Calculated properties

| crystal | symmetry | method | result |
|---|---|---|---|
| S27V13 | P-1, No. 2 | DFT (r2SCAN) | largest atomic moment 1.88 μB; magnetisation 0.29 T; size of the spin polarisation at Fermi level 100 %; lead of parallel spins over the best other order 14 meV per magnetic atom |
| BaLa2SSc2Si2 | P4/mmm, No. 123 | DFT (r2SCAN) | largest atomic moment 0.27 μB; magnetisation 0.10 T; size of the spin polarisation at Fermi level 76 % |